MgO (Fm-3m), F on O's site next to Sc on Mg's site, charge 0, spin 1, about Cs symmetry, nucleus: Sc with 5 O at 2.19 to 2.26 Å and 1 F at 2.34 Å, part of the defect and with the most spin
functional: HSE06
remark: the ground state is unsure
local spin population from Voronoi analysis: 0.938 electrons
Ns↑ − Ns↓ in the atom's PAW sphere: 0.031 electrons
PAW-sphere p spin population of the atom: 0.027 electrons
Nd↑ − Nd↓ in the atom's PAW sphere: 0.844 electrons

α-cristobalite SiO2(101) with 4.9 single silanols per nm², O atom (in C4H10BO2; bonded to B and C; one of 2 alike) of the adsorbed product of the step O-H* + B(OEt)3 → O-B(OEt)2* + EtOH, coverage 0.61 per nm²
functional: HSE06 ΔSCF on r²SCAN+rVV10 geometries
remark: its lab check passed, but had no case like this; the product may have lower forms
BE(O 1s) relative to E_vac of the surface prior to adsorption (single-line experimental calibration): 538.03 eV
ΔBE(O 1s) vs. the substrate peak: 0.08 eV

surface reaction SiH3Cl_ad → SiH2Cl_ad + H_ad on Si-terminated WSi2(112) (tetragonal phase) in the presence of 12.9 coadsorbed O per nm², periodic surface cell of 1.24 square nanometres
functional: RPBE//rev-vdW-DF2
remark: the surface itself rearranges; may include a further rebuilding of the surface; it binds differently on the clean surface; the clean surface's value is doubtful
transition-state energy relative to that on the clean surface, both referenced to the gas phase: 1.21 eV

Cu3Al (Pmmn), free-standing 0.77 nm diameter [010] nanowire, with the a axis shorter than b, 20 atoms per repeat, as Al5Cu15
functional: r2SCAN
average change in bond distances from the unrelaxed bulk cut to the optimized geometry: -1.5 %
maximum wire width measured from nucleus to nucleus: 7.0 Å

reaction Mo(CH2CHCH2)Cp(CO)2* → MoCp(CO)2* + CH2CHCH2* on Mo(110) precovered with 9.1 CO per nm², periodic surface cell of 1.75 square nanometres
functional: optB88-vdW//rev-vdW-DF2
remark: the same calculation in rev-vdW-DF2 missed its lab check on clean surfaces' barriers; the barrier may be far too high, as the path may not begin at the reactant's lowest pose; any barrier to entering the layer is left out
transition-state energy relative to the gas-phase reactant: -1.69 eV

a-GeSe2, reaction Ge-Se + H2S → Ge-SH + H-Se of one molecule with one Ge-Se bond, single 2.4 Å bond picked for low TS energy, attacked Ge 4-fold coordinated by Se, leaving Se 2-fold coordinated by Ge, bond angle at that Se 81°
functional: PBE0-D3(BJ) on r²SCAN+rVV10 geometries
remark: barely checked against measurements; a learned potential made the glass; probably about 0.2 eV too low, to judge by coupled cluster on molecules
ETS (vs. free gas + empty glass): 0.61 eV
activation energy relative to the molecule's lowest-energy state next to the bond: 1.12 eV

sapphire (Al2O3), Cl_{O}-Hf_{Al} complex, charge +1, spin 1/2, about C1 symmetry, nucleus: O with 3 Al at 1.83 to 1.95 Å and 1 Hf at 2.08 Å, 2.08 Å from the atom with the most spin
functional: DD-PBE0 on HSE06 geometries
Fermi contact hyperfine coupling a_iso of ¹⁷O: -3.62 MHz
A_dip(¹⁷O) (A∥ = A_iso + 2A_dip): -6.02 MHz
oxygen-17 quadrupole coupling constant (QCC): -2.52 MHz
local spin population from Voronoi analysis: 0.065 electrons

reaction AlH3(N(CH3)3)* → AlH2(N(CH3)3)* + H* on Al-terminated γ-TiAl(110) precovered with 8.8 Cl per nm², periodic surface cell of 1.37 square nanometres
functional: optB88-vdW//rev-vdW-DF2
remark: the same calculation in rev-vdW-DF2 missed its lab check on clean surfaces' barriers; the surface itself rearranges; the layer rearranges into a lower form than its reference; an adsorbed state may be short-lived; it may split as it lands; the layer has a lower arrangement that the search missed; counts from the reactant's rearranged layer; the search may have missed a lower arrangement of the layer; may include a further rebuilding of the surface; the layer is metastable; no saddle, as the path falls straight to the products
forward barrier on the proposed reaction coordinate, measured from the adsorbed reactant: 0.36 eV

rutile SnO2, Cu_{Sn} center, defect charge -1, spin magnetic moment 2 μB
functional: PBEsol (partly with r²SCAN force constants) + T-matrix
remark: not checked against measurements; the defect's scattering is probably a little low; a charged defect's resonance can depend on the cell's size; leaves out scattering by the defect's spin or reorientation
lowest-lying phonon scattering resonance frequency, phase-shift derived, sharp or broad: 4.2 THz

Si-I, Te_{Si}-Zn_{Si} complex, charge +1, spin 1/2, about Cs symmetry, nucleus: Te with 3 Si at 2.58 to 2.59 Å and 1 Zn at 2.69 Å, part of the defect, 3.94 Å from the atom with the most spin
functional: HSE06
remark: probably depends on the cell's size; the isotropic part lacks core polarization; in a test radical the isotropic part was over 25% off the all-electron value
tellurium-125 principal hyperfine constant smallest in magnitude: 40.4 MHz
¹²⁵Te hyperfine coupling, principal component of middle absolute value: 56.7 MHz
principal hyperfine constant A of ¹²⁵Te with the greatest absolute value: 59.9 MHz

CH3CH2CH2N(CH3)CH3 on the Al-terminated (10-11) surface of Ni2Al3
functional: rev-vdW-DF2
adsorption zero-point energy difference, adsorbed minus free state: 0.06 eV
net QTAIM charge on the adsorbate: -0.17 e
Δφ on adsorption at 1.21 nm² per adsorbate: -0.95 eV
upper end of the adsorbate's harmonic vibrational spectrum: 3018 1/cm

product complex of the gas-phase abstraction Ru(C2H5)Cp(CO)2 + O → Ru(C2H4)Cp(CO)2 + OH, S = 1
functional: r²SCAN-D4//ωB97X-D3(BJ)
remark: not checked against measurements
enthalpy change from the free reactants at 298 K: -189.0 kJ mol⁻¹

w-AlN, Ca_{Al}-Ca_{Al} complex, charge 0, spin 1, about C1 symmetry, nucleus: Ca with 5 N at 2.16 to 2.70 Å, part of the defect, 2.27 Å from the atom with the most spin
functional: PBEsol on HSE06 geometries
remark: the isotropic part lacks core polarization
isotropic ⁴³Ca hyperfine coupling a: 3.97 MHz
anisotropic ⁴³Ca hyperfine constant b (A∥ = a + 2b): -4.57 MHz

4H-SiC, S_{C}-S_{C} complex, 4H polytype, charge +1, spin 1/2, on the hexagonal site of C and the quasi-cubic site of C, about Cs symmetry, nucleus: S with 4 Si at 2.12 to 2.29 Å, part of the defect, 2.29 Å from the atom with the most spin
functional: HSE06
remark: the isotropic part lacks core polarization
³³S hfcc a_iso: 46.8 MHz
anisotropic ³³S hyperfine parameter b (A∥ = a + 2b): 0.99 MHz

product complex of the gas-phase abstraction Mo((CH3)3CN)2Cl2 + H → Mo((CH3)3CN)2Cl + HCl, spin doublet
functional: ωB97X-D3(BJ)
Mo–Cl distance (bond broken in the reaction): 2.65 Å
bond order (Mayer) of the Mo–Cl bond broken on going from reactants to products: 0.36
d(H–Cl) for the bond formed by the reaction: 1.32 Å
Mayer bond order of the H–Cl bond formed in the reaction: 0.84

gas-phase dissociation PGMEA → CH3OCH2CHCH3 + OAc, parent molecule: 1-methoxy-2-propyl acetate
functional: CCSD(T)//ωB97X-D3(BJ)
remark: not checked against measurements
bond dissociation energy at 0 K: 3.90 eV